First-principles data

Crystal  Space group  Case  Theory  Result
KAg2PS4  I-42m  -  PBEsol  lowest optical-branch frequency at the BZ center (negative for an imaginary mode) 28.43 1/cm; orientationally averaged electronic relative permittivity εr,∞ 6.273; orientationally averaged refractive index in the long-wavelength limit 2.505
D022 VAl3  I4/mmm, #139  +2.4% biaxial strain in the (001) plane  r2SCAN  lowest optical-branch frequency at the BZ center (negative for an imaginary mode) 218.8 1/cm
MgGeNAs  P3m1, #156  -  r2SCAN  lowest optical-branch frequency at the BZ center (negative for an imaginary mode) 131.2 1/cm
MgHgZnTe3  Imm2, #44  -  PET-OMAD-S (machine-learned potential)  lowest optical-branch frequency at the BZ center (negative for an imaginary mode) 22.59 1/cm
Ga  Cmce  +2% uniaxial strain along [010]  LDA  lowest optical-branch frequency at the BZ center (negative for an imaginary mode) 59.49 1/cm
ZrN  P6_3/mmc, #194  +2.25% biaxial strain in the (10-10) plane  PET-OMat-S (machine-learned potential)  lowest optical-branch frequency at the BZ center (negative for an imaginary mode) 145.3 1/cm
CuPt-ordered Ga0.5Al0.5As  -  -  PET-OMAD-S+D3(BJ) (machine-learned potential)  lowest optical-branch frequency at the BZ center (negative for an imaginary mode) 56.39 1/cm
ordered In0.5Ga0.5S  P-6m2, #187  -  PBE+D3(BJ)  lowest optical-branch frequency at the BZ center (negative for an imaginary mode) 26.36 1/cm
Sr2BiTaO6  I4/m, #87  -  SevenNet-0 (machine-learned potential)  lowest optical-branch frequency at the BZ center (negative for an imaginary mode) -128.0 1/cm
ZrGeO4  P-4m2, #115  -  rigid-ion Morse (force field)  lowest optical-branch frequency at the BZ center (negative for an imaginary mode) -164.0 1/cm
PtLiSi  F-43m, #216  +1% biaxial strain in the (001) plane  MACE-MPA-0 (machine-learned potential)  lowest optical-branch frequency at the BZ center (negative for an imaginary mode) 233.5 1/cm
AgAl3  P4/mmm, #123  on the lattice of CuAl3  r2SCAN  lowest optical-branch frequency at the BZ center (negative for an imaginary mode) 110.6 1/cm
As2Sb2SeS3Te2  -  sheet  PBEsol  lowest optical-branch frequency at the BZ center (negative for an imaginary mode) -34.88 1/cm
hcp Ru  -  +2.25% biaxial strain in the (0001) plane, other dimensions held  r2SCAN  lowest optical-branch frequency at the BZ center (negative for an imaginary mode) 183.9 1/cm
RuCuAl12  Amm2  at 2.5 GPa  PBEsol  lowest optical-branch frequency at the BZ center (negative for an imaginary mode) -35.86 1/cm
Pb3CdSnS5  I4mm, #107  -  PET-OMAD-S (machine-learned potential)  lowest optical-branch frequency at the BZ center (negative for an imaginary mode) -59.86 1/cm